Calculated properties

crystal  symmetry  system  method  remark  min. optical phonon freq. at Γ (imag. as negative) [cm^-1]
BaPbCu4O4  I-4m2  -  MACE-MPA-0+D3(BJ) (machine-learned potential)  -  -128.6
TiRuCoNi  F-43m  -  PET-OMat-S (machine-learned potential)  -  161.7
MnFePtPd  P4mm  -  MACE-MPA-0 (machine-learned potential)  not the ground state  87.79
Ru7Co  Im-3m  -  MACE-MPA-0 (machine-learned potential)  -  -223.9
SnSiO4  Cmmm  on the lattice of SnGeO4  rev-vdW-DF2  -  131.3
TiSi  Cmmm  -  DFT (PBE)  -  127.1
LaLuO3  P3m1  biaxially strained by -1.6% in the (0001) plane  DFT (PBEsol)  -  100.5
GaTa  Cmmm  uniaxial [010] strain of -3%  MACE-MPA-0 (machine-learned potential)  -  72.70
tetragonal PbTiO3  -  uniaxial [110] strain of +0.8%  r2SCAN meta-GGA  -  92.25
MgSiP2  P3m1  -  AM05  -  74.29
CaPd2As2  I4/mmm  biaxially strained by +3% in the (001) plane, cell otherwise fixed  DFT (PBE)  -  -28.22
VNi4Si10  R-3m  -  SevenNet-0 (machine-learned potential)  -  43.19
ordered Hg0.5Zn0.5Se  P63mc  -  PET-OMat-S (machine-learned potential)  -  22.04
HfTa2Nb2C5  R-3m  -  PET-MAD-S 1.6 (machine-learned potential)  -  79.88
GaSb  I4mm  under an applied pressure of 1.5 GPa  optB88-vdW  -  118.0
Cd2Bi  P6/mmm  -  DFT (PBE)  -  -38.64
Cu2MgHfSe4  P-3m1  -  MACE-MPA-0 (machine-learned potential)  -  12.10
NbRuCoAl  P4mm  -  r2SCAN meta-GGA  -  160.9
RuPdSi2  Pmn21  -  PET-OMat-S (machine-learned potential)  -  107.8
OsNi2Si  Fm-3m  -  DFT (PBE)  -  161.2
CdZn2S2Te  P3m1  -  Stillinger-Weber (force field)  -  34.80
ordered In0.25Al0.75N  P3m1  -3.6% [0001] uniaxial strain, lateral dimensions fixed  DFT (PBEsol)  -  92.69
LiScTe2  R3m  -  SevenNet-0 (machine-learned potential)  -  40.97
Zn2AsBr  R3m  +2.25% shear strain between [0001] and [1-100]  DFT-LDA  -  39.78